Simulation summary

We ran r2SCAN meta-GGA on a neutral S monovacancy (VS) (next to 3 La) in BaLa₂S₄ in Cmcm (28-atom cell, from the pure elements) and found that its formation energy is 4.71 eV. We ran GGA-PBEsol on a neutral In-on-Y antisite in Y3PdIn5 in P31m (27-atom cell, from the pure elements) and found that its formation energy is 2.11 eV. When a neutral Pt monovacancy (VPt) in LaPtSbO₆ in P312 (54-atom cell, from the pure elements) is calculated with MACE-MPA-0 (machine-learned potential), the formation energy is 3.88 eV. When a neutral K self-interstitial (Kᵢ) in CsK₃Au₂Sb₂ in Pm (32-atom cell, from the pure elements) is calculated with r²SCAN+rVV10 (remark: doubtful), the formation energy is 1.15 eV. When a neutral O monovacancy (VO) (next to 1 Nb and 1 Ta) in Sr₂TaNbO₆ in P4/mmm (30-atom cell, from the pure elements) is calculated with DFT-LDA (remark: doubtful: it includes the strain energy of another functional's geometry), the formation energy is 6.97 eV. When neutral antisite Ni on the Se sublattice (NiSe) (next to 4 Co) in Co₅NiSe₈ in I-4m2 (28-atom cell, from the pure elements) is calculated with N12 (remark: doubtful: it includes the strain energy of another functional's geometry), the formation energy is 3.14 eV. We ran GGA-PBEsol on a neutral vanadium monovacancy (v_V) in Y₂VIr₃ in R-3m (24-atom cell, from the pure elements) and found that its formation energy is 2.17 eV. When neutral antisite Al on the Hf sublattice (AlHf) (site 2 of 5) in Hf₁₂ZrAl₃ in P4/mmm (32-atom cell, from the pure elements) is calculated with r²SCAN+D3(BJ)-ATM+SOC (remark: doubtful: it includes the strain energy of another functional's geometry), the formation energy is -0.40 eV. When neutral antisite Al on the Ga sublattice (AlGa) (site 3 of 3) in Ga₃Al₂BAs₆ in P3m1 (48-atom cell, from the pure elements) is calculated with r2SCAN meta-GGA, the formation energy is -0.33 eV. We ran GGA-PBEsol on the neutral Xe interstitial (Xeᵢ) in Sr₄SbP₂ in I-42d (28-atom cell, from the pure elements) (remark: doubtful: a reported test of magnetic order or of stability may not show what is said of it) and found that its formation energy is 0.84 eV. When neutral antisite Te on the Mo sublattice (TeMo) (site 3 of 4) in Mo₄SSeTe₆ in Cm (24-atom cell, from the pure elements) is calculated with rVV10, the formation energy is 3.23 eV. When a neutral Ag monovacancy (VAg) in Ca₃Pd₇Ag₂ in C2/m (36-atom cell, from the pure elements) is calculated with TM (remark: doubtful: it includes the strain energy of another functional's geometry), the formation energy is 1.18 eV. When a neutral In vacancy (site 4 of 4) in In4S3Se3 in Cm (30-atom cell, from the pure elements) is calculated with r2SCAN meta-GGA, the formation energy is 3.88 eV. We ran r2SCAN meta-GGA on a neutral Ge monovacancy (VGe) (site 2 of 2) in La₈Ge₅Sb in I-4 (28-atom cell, from the pure elements) and found that its formation energy is 3.08 eV. We ran HSE06 hybrid DFT on neutral antisite Al on the Ga sublattice (AlGa) in GaAlBN₃ in Cmc2₁ (24-atom cell, from the pure elements) (remark: doubtful: it includes the strain energy of another functional's geometry) and found that its formation energy is -1.96 eV. We ran r²SCAN+D3(BJ) on a neutral Ga monovacancy (VGa) (site 1 of 2) in Zn₂Ga₃Al₆ in R-3m (44-atom cell, from the pure elements) and found that its formation energy is 0.23 eV. We ran PET-OMAD-S (machine-learned potential) on a neutral Hf monovacancy (VHf) (next to 6 Hf, 4 Ir and 4 Zn) in Hf₄IrZn₃ in Pmmm (32-atom cell, from the pure elements) and found that its formation energy is 1.55 eV. When neutral antisite Y on the Ir sublattice (YIr) in Y₂Ir₃Ga in P6₃/mmc (36-atom cell, from the pure elements) is calculated with BEEF-vdW (remark: doubtful: it includes the strain energy of another functional's geometry), the formation energy is 2.64 eV. When a neutral Co-on-Hf antisite in HfRh2Co in P4/mmm (32-atom cell, from the pure elements) is calculated with rMS-RPBEl (remark: doubtful: it includes the strain energy of another functional's geometry), the formation energy is 3.27 eV. When a neutral Br self-interstitial (Brᵢ) in Li₅NBr₂ in Immm (40-atom cell, from the pure elements) is calculated with DFT-LDA (remark: doubtful: it includes the strain energy of another functional's geometry), the formation energy is -0.13 eV. We ran r2SCAN meta-GGA on a neutral Zn self-interstitial (Znᵢ) in ordered Cd₀.₇₅Zn₀.₂₅S in Amm2 (32-atom cell, from the pure elements) and found that its formation energy is 2.49 eV. When a neutral K vacancy in K2AgCoH6 in P-3m1 (30-atom cell, from the pure elements) is calculated with r2SCAN meta-GGA, the formation energy is 3.04 eV. We ran r2SCAN meta-GGA on neutral antisite Zn on the P sublattice (ZnP) (5-fold site) in Ca₂Ir₄ZnP₃ in P-4m2 (30-atom cell, from the pure elements) and found that its formation energy is 1.25 eV. We ran GGA-PBEsol on the neutral H interstitial (Hᵢ) in Ti₆BP₂ in P-62m (27-atom cell, from the pure elements) and found that its formation energy is -0.27 eV.